ScHfCN [R3m], O substituting for N, 25% O; GGA-PBE; cell parameter a 3.250 Å; cell length c 15.93 Å; average bond length at the dopant site (6 nearest neighbors) 2.333 Å; change in average atomic volume -0.086 %